1. InAl3P3Sb (R3m), (11-20) surface, 8.1 Å film: HSE06 calculated minimum vertical band gap 1.932 eV
2. Ti2Ni(110) surface (Cmcm, No. 63), thickness t = 8.5 Å: r2SCAN WF 3.90 eV
3. Cd4ZnHgS3Te3 (Cm, No. 8): PBEsol mixing energy relative to Cd4Hg2S3Te3 and Cd4Zn2S3Te3 in the Cm structure -4.820 meV atom⁻¹
4. Nb4MnFe5Al2 (Amm2): r2SCAN magnetic moment 0.77 μB per atom
5. Au3Al2 (R-3m): HISS DOS within ~0.2 eV of EF 0.282 states/eV per atom
6. Rb2LiVO4 (Cmc2_1, No. 36), neutral interstitial rubidium (Rb_i), cell size N_atoms = 32: DD-RSH-CAM net μ_spin per cell 1 Bohr magnetons, largest on-site spin moment 0.957 Bohr magnetons
7. CrFe4Al6 (Immm, No. 71): PBEsol DOS within ~0.4 eV of EF 0.856 states/eV per atom, electron spin polarization in an energy window around EF -27.96 %, largest on-site spin moment 2.597 Bohr magnetons, mixing energy relative to Fe5Al6 and Cr5Al6 in the Immm structure 9.484 meV atom⁻¹
8. LiTl2TiCl6(10-10) surface (P-3m1, No. 164), thickness t = 17.8 Å: MS-PBEl calculated energy gap 0.83 eV